At the CHGNet 0.3.0 (machine-learned potential) level, hexagonal LaBr$_3$ (P6$_3$/m) (biaxial ε$_∥$ = +2.4%, (0001) plane) shows a total energy per atom referenced to zero strain of 1.666 meV atom⁻¹ and an average in-plane stress (σ$_{xx}$ + σ$_{yy}$)/2 (tensile > 0) of 0.326 GPa.

According to rev-vdW-DF2, orthorhombic HgSbNI$_2$ (Amm2) has an average volume per atom of 33.3 Å³ per atom.

According to r2SCAN+D3(BJ), trigonal Nb$_2$Mo$_2$S$_5$Se$_3$ (P3m1) (biaxial ε$_∥$ = +1.6%, (0001) plane) (remark: doubtful) has a density of states N(E) averaged over approximately E$_F$ ± 0.4 eV of 0.365 states/eV per atom.

According to DFT (r2SCAN), hexagonal AuCo$_4$In$_3$ (P$\bar{6}$m2) has a net spin moment of 1.00 μB/atom.

At the GFN1-xTB (tight binding) level, monoclinic CoNiSi$_4$ (C2/m) (biaxial ε$_∥$ = -1.5%, (010) plane) shows a total energy per atom referenced to zero strain of 3.569 meV atom⁻¹ and an average in-plane stress (σ$_{xx}$ + σ$_{yy}$)/2 (tensile > 0) of -2.785 GPa.

At the PBE+U level, RbVWO6 (Ima2) shows an average volume per atom of 14.9 Å³ per atom.

According to DFT (r2SCAN), a sheet of GaSe (on the lattice of GaS) has an IP of 6.08 eV.

According to SevenNet-l3i5 (machine-learned potential), PtCrO2 (C2/m) (remark: doubtful) has a Debye temperature Θ$_D$ from the average sound velocity of 329.3 K.